TiPt2Se5Te (#8), under 3 GPa by rVV10 (remark: without LO-TO splitting) → highest Γ-point phonon frequency 298 cm^-1
Ta10NiIr (P-1) by PET-OMat-S (machine-learned potential) → θD from the mean sound velocity 256.0 K